Relaxed structures from a DFT study of hexafluorobutadiene adsorbed on α-cristobalite SiO2(101) with 4.9 F per nm²

They can include metastable forms and reference structures, such as a clean host or a free molecule. Learned potentials proposed many of the starting structures, and made any amorphous part.

A slab (C4F14H8O56Si32), relaxed in r2SCAN+rVV10 with the first 40 atoms held:
114
Lattice="12.8567 0 0 -2.0524 12.6918 0 0 0 29" pbc="T T F"
H 7.08 2.814 5
H 3.353 5.987 5
H -0.375 9.16 5
H 8.755 12.333 5
H 1.73 0.184 5.474
H 10.859 3.357 5.474
H 7.132 6.53 5.474
H 3.405 9.703 5.474
O 5.86 1.102 6.332
O 2.133 4.275 6.332
O 11.262 7.448 6.332
O 7.535 10.621 6.332
Si 6.589 2.542 6.355
Si 2.862 5.715 6.355
Si -0.866 8.888 6.355
Si 8.264 12.061 6.355
Si 2.254 0.294 6.843
O 9.267 0.518 6.773
Si 11.383 3.467 6.843
O 5.539 3.691 6.773
Si 7.656 6.64 6.843
O 1.812 6.864 6.773
Si 3.929 9.813 6.843
O 10.941 10.037 6.773
O 0 2.816 6.898
O 9.129 5.989 6.898
O 5.402 9.162 6.898
O 1.675 12.335 6.898
Si 5.232 0.017 7.345
O 2.383 1.84 7.29
Si 1.505 3.19 7.345
O 11.512 5.013 7.29
Si 10.634 6.363 7.345
O 7.785 8.186 7.29
Si 6.907 9.536 7.345
O 4.058 11.358 7.29
O 7.806 2.577 7.414
O 4.078 5.75 7.414
O 0.351 8.923 7.414
O 9.48 12.096 7.414
Si 9.104 1.719 7.844
Si 5.376 4.891 7.846
Si 1.649 8.064 7.845
Si 10.779 11.238 7.846
O 10.408 2.673 7.867
O 6.68 5.846 7.866
O 2.953 9.02 7.866
O -0.774 12.192 7.865
O 5.262 0.65 8.831
O 1.542 3.823 8.832
O 10.66 6.986 8.836
O 6.936 10.164 8.835
O 8.895 1.128 9.329
O 5.176 4.296 9.331
O 1.451 7.467 9.33
O 10.579 10.646 9.331
Si 4.727 0.358 10.323
O 0.286 2.071 10.292
Si 0.998 3.52 10.32
O 9.394 5.246 10.319
Si 10.118 6.692 10.328
O 5.67 8.423 10.309
Si 6.399 9.865 10.327
O 1.959 11.602 10.32
O -0.063 4.657 10.748
O 11.007 0.615 10.838
Si 9.53 1.255 10.81
O 3.67 1.496 10.754
Si 5.793 4.433 10.82
Si 2.067 7.603 10.82
O 9.06 7.83 10.755
Si -1.656 10.777 10.819
O 5.336 11 10.761
O 7.264 3.773 10.875
O 3.541 6.95 10.877
O -0.177 10.133 10.861
Si 12.507 0.976 11.293
O 9.655 2.8 11.268
Si 8.769 4.141 11.309
O 5.936 5.982 11.253
Si 5.048 7.321 11.304
O 2.208 9.153 11.253
Si 1.326 10.495 11.304
O -1.523 12.324 11.263
O 5.959 0.412 11.364
O 2.213 3.567 11.379
O 11.341 6.731 11.379
O 7.619 9.908 11.381
O 8.572 0.445 11.819
Si 3.511 2.714 11.803
O 4.818 3.649 11.832
Si -0.217 5.876 11.797
O 1.091 6.812 11.825
Si 8.918 9.053 11.804
O 10.241 9.963 11.818
Si 5.191 12.234 11.79
F 12.525 1.591 12.738
F 8.794 4.711 12.775
F 5.078 7.903 12.765
F 1.349 11.069 12.768
F 3.3 2.141 13.245
F -0.429 5.303 13.24
F 8.711 8.477 13.245
F 4.956 11.689 13.243
F 8.925 11.863 13.607
F 8.237 1.896 14.362
C 8.088 12.389 14.543
F 6.975 10.349 14.655
C 9.455 2.048 14.833
C 10.358 1.069 14.908
C 7.155 11.582 15.046
F 9.666 3.265 15.256
F 11.577 1.38 15.393
F 6.303 11.94 15.972

A slab (C4F14H8O56Si32), relaxed in r2SCAN+rVV10 with the first 40 atoms held:
114
Lattice="12.8567 0 0 -2.0524 12.6918 0 0 0 29" pbc="T T F"
H 7.08 2.814 5
H 3.353 5.987 5
H -0.375 9.16 5
H 8.755 12.333 5
H 1.73 0.184 5.474
H 10.859 3.357 5.474
H 7.132 6.53 5.474
H 3.405 9.703 5.474
O 5.86 1.102 6.332
O 2.133 4.275 6.332
O 11.262 7.448 6.332
O 7.535 10.621 6.332
Si 6.589 2.542 6.355
Si 2.862 5.715 6.355
Si -0.866 8.888 6.355
Si 8.264 12.061 6.355
Si 2.254 0.294 6.843
O 9.267 0.518 6.773
Si 11.383 3.467 6.843
O 5.539 3.691 6.773
Si 7.656 6.64 6.843
O 1.812 6.864 6.773
Si 3.929 9.813 6.843
O 10.941 10.037 6.773
O 0 2.816 6.898
O 9.129 5.989 6.898
O 5.402 9.162 6.898
O 1.675 12.335 6.898
Si 5.232 0.017 7.345
O 2.383 1.84 7.29
Si 1.505 3.19 7.345
O 11.512 5.013 7.29
Si 10.634 6.363 7.345
O 7.785 8.186 7.29
Si 6.907 9.536 7.345
O 4.058 11.358 7.29
O 7.806 2.577 7.414
O 4.078 5.75 7.414
O 0.351 8.923 7.414
O 9.48 12.096 7.414
Si 9.104 1.718 7.846
Si 5.376 4.892 7.844
Si 1.649 8.065 7.845
Si 10.778 11.239 7.845
O 10.408 2.673 7.866
O 6.68 5.847 7.865
O 2.953 9.019 7.866
O -0.773 12.191 7.866
O 5.262 0.644 8.835
O 1.532 3.817 8.835
O 10.671 6.99 8.834
O 6.936 10.167 8.832
O 8.905 1.123 9.332
O 5.176 4.295 9.328
O 1.446 7.472 9.329
O 10.57 10.656 9.334
Si 4.713 0.36 10.325
O 0.257 2.073 10.301
Si 0.978 3.52 10.321
O 9.375 5.258 10.295
Si 10.11 6.697 10.317
O 5.643 8.446 10.31
Si 6.383 9.883 10.32
O 1.929 11.61 10.315
O 3.662 1.51 10.743
O -0.079 4.665 10.741
O 9.05 7.842 10.725
O 5.337 11.036 10.739
Si 9.515 1.269 10.824
Si 5.785 4.446 10.819
Si 2.054 7.609 10.822
Si -1.674 10.785 10.825
O 10.985 0.611 10.892
O 7.255 3.784 10.888
O 3.529 6.958 10.884
O -0.198 10.135 10.871
O 9.655 2.821 11.246
O 5.929 5.999 11.237
Si 12.492 0.985 11.317
Si 8.765 4.157 11.301
Si 5.036 7.333 11.304
O 2.19 9.16 11.256
Si 1.307 10.501 11.302
O -1.539 12.329 11.282
O 5.926 0.402 11.386
O 2.192 3.565 11.384
O 11.318 6.731 11.388
O 7.602 9.917 11.376
O 8.532 0.492 11.834
Si 3.501 2.724 11.797
O 4.8 3.67 11.826
Si -0.232 5.88 11.796
O 1.075 6.815 11.82
Si 8.896 9.052 11.783
O 10.215 9.968 11.817
Si 5.177 12.243 11.8
F 12.529 1.61 12.757
F 8.807 4.746 12.758
F 5.072 7.905 12.767
F 1.332 11.085 12.764
F 3.304 2.149 13.24
F -0.432 5.303 13.238
F 8.679 8.457 13.217
F 4.965 11.658 13.237
F -0.419 8.692 13.778
F 10.042 11.772 14.172
F 1.679 0.196 14.462
C 11.437 8.634 14.636
C 11.061 11.061 14.713
C -0.621 11.673 14.87
F 11.185 7.407 15.003
C 10.774 9.701 15.074
F 0.417 11.118 15.44
F 9.727 9.499 15.897

A slab (C4F14H8O56Si32), relaxed in r2SCAN+rVV10 with the first 40 atoms held:
114
Lattice="12.8567 0 0 -2.0524 12.6918 0 0 0 29" pbc="T T F"
H 7.08 2.814 5
H 3.353 5.987 5
H -0.375 9.16 5
H 8.755 12.333 5
H 1.73 0.184 5.474
H 10.859 3.357 5.474
H 7.132 6.53 5.474
H 3.405 9.703 5.474
O 5.86 1.102 6.332
O 2.133 4.275 6.332
O 11.262 7.448 6.332
O 7.535 10.621 6.332
Si 6.589 2.542 6.355
Si 2.862 5.715 6.355
Si -0.866 8.888 6.355
Si 8.264 12.061 6.355
Si 2.254 0.294 6.843
O 9.267 0.518 6.773
Si 11.383 3.467 6.843
O 5.539 3.691 6.773
Si 7.656 6.64 6.843
O 1.812 6.864 6.773
Si 3.929 9.813 6.843
O 10.941 10.037 6.773
O 0 2.816 6.898
O 9.129 5.989 6.898
O 5.402 9.162 6.898
O 1.675 12.335 6.898
Si 5.232 0.017 7.345
O 2.383 1.84 7.29
Si 1.505 3.19 7.345
O 11.512 5.013 7.29
Si 10.634 6.363 7.345
O 7.785 8.186 7.29
Si 6.907 9.536 7.345
O 4.058 11.358 7.29
O 7.806 2.577 7.414
O 4.078 5.75 7.414
O 0.351 8.923 7.414
O 9.48 12.096 7.414
Si 9.104 1.718 7.845
Si 5.376 4.892 7.845
Si 1.65 8.063 7.845
Si 10.778 11.238 7.845
O 10.408 2.674 7.866
O 6.68 5.846 7.865
O 2.952 9.02 7.865
O -0.775 12.192 7.865
O 5.262 0.649 8.832
O 1.535 3.817 8.835
O 10.663 6.995 8.832
O 6.938 10.166 8.833
O 8.904 1.124 9.33
O 5.172 4.296 9.328
O 1.455 7.46 9.327
O 10.575 10.646 9.332
Si 4.696 0.38 10.319
O 0.228 2.115 10.321
Si 0.979 3.547 10.324
O 9.363 5.288 10.316
Si 10.103 6.723 10.32
O 5.642 8.455 10.318
Si 6.378 9.892 10.321
O 1.888 11.645 10.309
O 3.655 1.542 10.725
O -0.067 4.708 10.729
O 9.06 7.883 10.729
O 5.334 11.052 10.727
Si 9.506 1.28 10.823
Si 5.784 4.449 10.818
Si 2.063 7.633 10.818
Si -1.676 10.802 10.823
O 10.976 0.618 10.902
O 7.255 3.789 10.883
O 3.533 6.98 10.901
O -0.208 10.138 10.899
O 9.656 2.835 11.235
O 5.931 6.002 11.232
O 2.203 9.195 11.196
O -1.53 12.356 11.238
Si 12.485 0.997 11.312
Si 8.76 4.168 11.304
Si 5.044 7.34 11.316
Si 1.303 10.519 11.3
O 5.907 0.407 11.385
O 2.187 3.586 11.392
O 11.315 6.761 11.384
O 7.59 9.936 11.387
O 8.514 0.513 11.831
Si 3.497 2.741 11.797
O 4.808 3.669 11.829
Si -0.23 5.919 11.782
O 1.066 6.865 11.824
Si 8.895 9.086 11.794
O 10.194 10.032 11.835
Si 5.164 12.255 11.791
F 12.528 1.565 12.779
F 8.796 4.734 12.771
F 5.127 7.91 12.779
F 1.354 11.075 12.769
F 3.298 2.139 13.23
F -0.436 5.334 13.226
F 8.69 8.493 13.23
F 4.964 11.664 13.228
F 3.362 5.558 13.543
F 2.565 8.337 13.929
C 2.593 6.042 14.557
F 1.64 3.935 14.811
C 2.769 7.421 14.907
C 1.734 5.198 15.126
F 0.903 5.536 16.078
C 3.098 7.876 16.115
F 3.171 9.144 16.422
F 3.356 7.105 17.142

A slab (C4F14H8O56Si32), relaxed in r2SCAN+rVV10 with the first 40 atoms held:
114
Lattice="12.8567 0 0 -2.0524 12.6918 0 0 0 29" pbc="T T F"
H 7.08 2.814 5
H 3.353 5.987 5
H -0.375 9.16 5
H 8.755 12.333 5
H 1.73 0.184 5.474
H 10.859 3.357 5.474
H 7.132 6.53 5.474
H 3.405 9.703 5.474
O 5.86 1.102 6.332
O 2.133 4.275 6.332
O 11.262 7.448 6.332
O 7.535 10.621 6.332
Si 6.589 2.542 6.355
Si 2.862 5.715 6.355
Si -0.866 8.888 6.355
Si 8.264 12.061 6.355
Si 2.254 0.294 6.843
O 9.267 0.518 6.773
Si 11.383 3.467 6.843
O 5.539 3.691 6.773
Si 7.656 6.64 6.843
O 1.812 6.864 6.773
Si 3.929 9.813 6.843
O 10.941 10.037 6.773
O 0 2.816 6.898
O 9.129 5.989 6.898
O 5.402 9.162 6.898
O 1.675 12.335 6.898
Si 5.232 0.017 7.345
O 2.383 1.84 7.29
Si 1.505 3.19 7.345
O 11.512 5.013 7.29
Si 10.634 6.363 7.345
O 7.785 8.186 7.29
Si 6.907 9.536 7.345
O 4.058 11.358 7.29
O 7.806 2.577 7.414
O 4.078 5.75 7.414
O 0.351 8.923 7.414
O 9.48 12.096 7.414
Si 9.104 1.718 7.845
Si 5.376 4.891 7.845
Si 1.651 8.065 7.848
Si 10.778 11.238 7.845
O 10.408 2.673 7.866
O 6.68 5.846 7.865
O 2.953 9.021 7.864
O -0.775 12.193 7.865
O 5.26 0.649 8.832
O 1.536 3.815 8.835
O 10.656 6.993 8.833
O 6.939 10.168 8.832
O 8.898 1.124 9.329
O 5.168 4.294 9.328
O 1.464 7.478 9.338
O 10.578 10.645 9.331
Si 4.686 0.374 10.315
O 0.212 2.112 10.31
Si 0.964 3.543 10.318
O 9.326 5.284 10.296
Si 10.078 6.714 10.313
O 5.611 8.458 10.286
Si 6.362 9.889 10.313
O 1.874 11.637 10.288
O 3.65 1.541 10.724
O -0.079 4.708 10.71
O 9.043 7.879 10.723
O 5.322 11.053 10.717
Si 9.491 1.282 10.825
Si 5.765 4.455 10.822
Si 2.047 7.64 10.841
Si -1.693 10.804 10.829
O 10.96 0.62 10.909
O 7.23 3.784 10.907
O -0.225 10.139 10.93
O 3.515 6.982 10.95
O 9.638 2.838 11.233
O 5.919 6.011 11.221
O 2.179 9.198 11.247
O -1.547 12.358 11.242
Si 12.471 1.001 11.312
Si 8.741 4.17 11.303
Si 5.038 7.353 11.312
Si 1.29 10.534 11.306
O 5.888 0.393 11.39
O 2.165 3.577 11.394
O 11.283 6.734 11.384
O 7.562 9.916 11.392
O 8.495 0.515 11.828
Si 3.479 2.738 11.796
O 4.771 3.695 11.832
Si -0.255 5.906 11.777
O 1.032 6.867 11.823
Si 8.876 9.077 11.795
O 10.167 10.034 11.83
Si 5.152 12.248 11.791
F 12.521 1.578 12.774
F 8.798 4.75 12.763
F 5.163 7.94 12.763
F 1.35 11.142 12.755
F 3.282 2.141 13.23
F -0.445 5.296 13.212
F 8.684 8.481 13.23
F 4.958 11.649 13.224
F -1.141 8.154 13.904
F 2.752 7.725 14.06
C -0.404 9.093 14.457
F -1.066 10.212 14.6
C 1.585 7.677 14.745
C 0.858 8.912 14.848
F 1.855 5.385 15.027
C 1.2 6.498 15.23
F 1.516 9.965 15.366
F 0.117 6.316 15.94
